Computed values

Compound	Case	Theory	Remark	Stable charge state across the band gap of monolayer MoS2 [e]
H-decorated O dangling bond at an Al–O–Al site near the interface of monolayer MoS2 capped with amorphous Al2O3	in the amorphous Al2O3, 1.8 Å away from interface 1	HISS	one site in one model; shallow levels aren't counted; a lower structure may be missing	0.00
interstitial hydrogen near the interface between amorphous HfO2 and monolayer MoS2	on the a-HfO2 side, 5.4 Å from interface 2, bonds: 1 O at charge +1, 3 Hf at charge -1	TASK	one site in one model; shallow levels aren't counted	1